antipolar Pbca-HfO2 with 6.25% of the host cations replaced by magnesium and 12.5% by niobium, zero pressure, one Hf26Nb4Mg2O64 SQS | r2SCAN+rVV10 | effective coordination number of Nb: 6.5 | mean bond length of Nb: 2.042 Å | effective coordination number of Hf: 6.8 | mean bond length of Hf: 2.128 Å | effective coordination number of Mg: 6.4 | mean bond length of Mg: 2.161 Å
polar orthorhombic (Pca21) ZrO2 with Sr on 6.25% of the cation sites and Nb on 12.5% of the cation sites, stress-free, one quasi-random Zr26Nb4Sr2O64 cell | r2SCAN+rVV10 | effective coordination number of Nb: 6.2 | mean bond length of Nb: 2.033 Å | effective coordination number of Zr: 6.5 | mean bond length of Zr: 2.142 Å | effective coordination number of Sr: 6.9 | mean bond length of Sr: 2.399 Å